{"compound": "rock-salt MgS", "space_group": "Fm-3m", "system": "(001) surface, 15.5 Å film", "method": "PW91", "remark": "doubtful: it includes the strain energy of another functional's geometry", "specific surface energy [J/m²]": 0.4}